First-principles data

With rev-vdW-DF2, we obtain for SiF3N(CH3)2_ads → SiF2N(CH3)2_ads + F_ads on silicon-terminated Mo5Si3(110) a silicon-fluorine distance in the activated complex (bond being broken) of 1.70 angstrom, a ν_imag of the transition state (magnitude, slab frozen) of 84 cm-1, a transition-state net Bader charge of the adsorbate of -0.34 e and a ΔZPE‡ (forward) of 0.00 eV.